{"formula": "NaTl-type NaIn", "xc": "r2SCAN", "plasma energy [eV]": 2.9, "root mean square Fermi speed [×10⁶ m/s]": 0.71, "states of both spins at Fermi level [per eV per atom]": 0.16, "electron phonon coupling lambda": 0.22, "transport electron phonon coupling": 0.22, "phonon energy below which half of the transport coupling lies [meV]": 9.8}
{"formula": "B19 WIr", "sg": "Pmma", "xc": "PBEsol + SOC", "plasma energy [eV]": 6.0, "root mean square Fermi speed [×10⁶ m/s]": 0.58, "states of both spins at Fermi level [per eV per atom]": 0.60, "electron phonon coupling lambda": 0.41, "transport electron phonon coupling": 0.41, "phonon energy below which half of the transport coupling lies [meV]": 19}
{"formula": "SrAg5", "sg": "P6/mmm", "xc": "r2SCAN", "plasma energy [eV]": 6.5, "root mean square Fermi speed [×10⁶ m/s]": 0.99, "states of both spins at Fermi level [per eV per atom]": 0.36, "electron phonon coupling lambda": 0.29, "transport electron phonon coupling": 0.28, "phonon energy below which half of the transport coupling lies [meV]": 8.0}
{"formula": "RhGe4", "sg": "P3121", "xc": "r2SCAN", "plasma energy (a) [eV]": 2.0, "plasma energy (c) [eV]": 3.0}
{"formula": "Sc3ZnO", "sg": "Cmcm", "xc": "r2SCAN", "plasma energy [eV]": 2.4, "root mean square Fermi speed [×10⁶ m/s]": 0.30, "coupling weighted logarithmic mean phonon energy [meV]": 19, "coupling weighted root mean square phonon energy [meV]": 24, "lambda times mean square phonon energy [meV²]": 120, "phonon energy below which half of lambda lies [meV]": 19}
{"formula": "Ca4PtZn3", "sg": "Pmm2", "xc": "PBEsol + SOC", "plasma energy (a) [eV]": 3.7, "plasma energy (b) [eV]": 4.6, "plasma energy (c) [eV]": 2.7}
{"formula": "MoNi3", "sg": "Pmmn", "xc": "r2SCAN", "plasma energy [eV]": 3.9, "root mean square Fermi speed [×10⁶ m/s]": 0.29, "coupling weighted logarithmic mean phonon energy [meV]": 22, "coupling weighted root mean square phonon energy [meV]": 24, "lambda times mean square phonon energy [meV²]": 190, "phonon energy below which half of lambda lies [meV]": 23}
{"formula": "SrRh6SiAs3", "sg": "P-6m2", "xc": "r2SCAN", "plasma energy [eV]": 3.4, "root mean square Fermi speed [×10⁶ m/s]": 0.38, "states of both spins at Fermi level [per eV per atom]": 0.47, "electron phonon coupling lambda": 0.37, "transport electron phonon coupling": 0.36, "phonon energy below which half of the transport coupling lies [meV]": 18}
{"formula": "HfTa2C3", "sg": "Immm", "xc": "r2SCAN", "plasma energy [eV]": 6.8, "root mean square Fermi speed [×10⁶ m/s]": 0.89, "states of both spins at Fermi level [per eV per atom]": 0.26, "electron phonon coupling lambda": 0.66, "transport electron phonon coupling": 0.84, "phonon energy below which half of the transport coupling lies [meV]": 17}
{"formula": "Hf2V3Co", "sg": "R-3m", "xc": "r2SCAN", "plasma energy [eV]": 2.7, "root mean square Fermi speed [×10⁶ m/s]": 0.32, "states of both spins at Fermi level [per eV per atom]": 0.42, "electron phonon coupling lambda": 0.23, "transport electron phonon coupling": 0.22, "phonon energy below which half of the transport coupling lies [meV]": 19}
{"formula": "Zr3O", "sg": "R-3c", "xc": "r2SCAN", "plasma energy [eV]": 2.1, "root mean square Fermi speed [×10⁶ m/s]": 0.31, "states of both spins at Fermi level [per eV per atom]": 0.32, "electron phonon coupling lambda": 0.22, "transport electron phonon coupling": 0.23, "phonon energy below which half of the transport coupling lies [meV]": 19}
{"formula": "YTe2", "sg": "P4/nmm", "xc": "PBEsol + SOC", "plasma energy (a) [eV]": 5.7, "plasma energy (c) [eV]": 0.67}